{"compound": "Si0.5Ge0.5(100), with OH on each dimer's Si and H on its Ge, on alternate sides of the row versus amorphous SiO2 with 4.1 OH per nm²", "system": "initial uptake of RuO4 with no inhibitor, precursor pressure of 10 Pa", "method": "transition-state theory on r²SCAN+rVV10 (no better than guessing on published processes)", "remark": "this method missed its lab check on sticking probabilities; first steps on ideal surfaces, not a film's selectivity; one patch of a glass that a learned potential made; the limits are for a further step that takes 1 s or no time; the slab has a lower form; this approach missed its lab check on selectivity", "lower limit of log10 of the uptake rate on hydroxylated SiGe over that on SiO2 (150 °C)": 11.3, "lower limit of log10 of the uptake rate on hydroxylated SiGe over that on SiO2 (250 °C)": 10.0, "lower limit of log10 of the uptake rate on hydroxylated SiGe over that on SiO2 (350 °C)": 9.0, "upper limit of log10 of the uptake rate on hydroxylated SiGe over that on SiO2 (150 °C)": 23.4, "upper limit of log10 of the uptake rate on hydroxylated SiGe over that on SiO2 (250 °C)": 22.0, "upper limit of log10 of the uptake rate on hydroxylated SiGe over that on SiO2 (350 °C)": 21.0}